Formula; Functional; r(Ta···C) of the scissile bond in the transition structure [Å]; Rigid-slab imaginary frequency at the first-order saddle point, given as a positive number [cm^-1]; q_Bader(ads) at the TS [e]; ZPE difference between transition state and initial state [eV]
reaction TaCp(CO)4* → TaCp(CO)3* + CO* on N-terminated ε-TaN(10-11); rev-vdW-DF2; 2.82; 20; -1.59; 0.00